Simulation summary

Within r²SCAN, the (20-1) facet of Cu2B2SeS3 (space group C2) (top layer S, then B, from the bulk band edges) is found to have a valence band maximum below the vacuum level of 5.5 eV. Within r2SCAN with HSE06 band edges, C on N's site in Ca4MgSi2N6 (space group Fddd) (site 16f at 0.12 0.49 0.12, in the growth that favours it most) (remark: further charges may be stable) is found to have a defect formation energy of the 0 charge state for E_F at the valence band edge of 1.24 eV and a defect formation energy of the -1 charge state for E_F at the valence band edge of 2.54 eV.